{"compound": "rutile-type CaCl₂", "method": "r²SCAN", "magnetic moment [μB/atom]": 0.0}
{"compound": "Al4 As5 In1", "space_group": "I-4", "method": "r2SCAN+rVV10", "magnetic moment [μB/atom]": 0.0}
{"compound": "Ba1 Cu2 Ti4", "space_group": "P6₃/mmc", "method": "r²SCAN", "magnetic moment [μB/atom]": 0.0}
{"compound": "YCu", "space_group": "Pm-3m", "method": "r²SCAN", "magnetic moment [μB/atom]": 0.0}
{"compound": "Cu1 O6 S2 Sr1", "space_group": "P-1", "method": "r²SCAN", "magnetic moment [μB/atom]": 0.0}
{"compound": "In1 O3 Sb1", "space_group": "P2₁", "method": "r2SCAN+rVV10", "magnetic moment [μB/atom]": 0.0}
{"compound": "Mg3 Ni1 O4", "space_group": "Pm-3m", "method": "r²SCAN", "magnetic moment [μB/atom]": 0.0}
{"compound": "TaO2(NO3)", "space_group": "Cmce", "method": "r2SCAN+rVV10", "magnetic moment [μB/atom]": 0.0}
{"compound": "Ti4CoIr", "space_group": "I41/amd", "method": "r²SCAN", "remark": "the magnetic order is undecided", "magnetic moment [μB/atom]": 0.0}
{"compound": "Au1 Ba1 In1 O4", "space_group": "P2₁/m", "method": "r²SCAN", "magnetic moment [μB/atom]": 0.0}
{"compound": "V₂SnC MAX phase", "method": "PBEsol", "magnetic moment [μB/atom]": 0.0}
{"compound": "S2 Te1", "space_group": "C2", "method": "r2SCAN+D4", "magnetic moment [μB/atom]": 0.0}
{"compound": "Pa1 Rb1 S3", "space_group": "Pnma", "method": "HSEsol", "magnetic moment [μB/atom]": 0.0}
{"compound": "Bi3 Nb1 O5", "space_group": "P2₁/c", "method": "r2SCAN+rVV10", "magnetic moment [μB/atom]": 0.0}
{"compound": "O3 Sr1 Zr1", "space_group": "C222₁", "method": "r²SCAN", "magnetic moment [μB/atom]": 0.0}
{"compound": "O5 Rh1 Sc2", "space_group": "P-3c1", "method": "r²SCAN", "remark": "the magnetic order is undecided", "magnetic moment [μB/atom]": 0.1}
{"compound": "Br6 Cs2 Er1 In1", "space_group": "Fm-3m", "method": "r2SCAN+rVV10", "remark": "4f moments left out", "magnetic moment [μB/atom]": 0.0}
{"compound": "H3 O3 Tl1", "space_group": "R-3", "method": "r2SCAN+rVV10", "magnetic moment [μB/atom]": 0.0}
{"compound": "Co3 La4 Ru1", "space_group": "R-3m", "method": "r²SCAN", "magnetic moment [μB/atom]": 0.0}
{"compound": "Pt1 Sr3 Te4", "space_group": "P-1", "method": "r²SCAN", "magnetic moment [μB/atom]": 0.0}
{"compound": "As1 Ni3 O8 V1", "space_group": "C2/m", "method": "r2SCAN+U", "magnetic moment [μB/atom]": 0.0}
{"compound": "BaBiSnF7", "space_group": "P-1", "method": "r²SCAN", "magnetic moment [μB/atom]": 0.0}
{"compound": "Ga3 In5 Mg4", "space_group": "P-43m", "method": "r²SCAN", "magnetic moment [μB/atom]": 0.0}
{"compound": "Fe1 O4 Rb1 Si1", "space_group": "P31c", "method": "r2SCAN+U", "magnetic moment [μB/atom]": 0.0}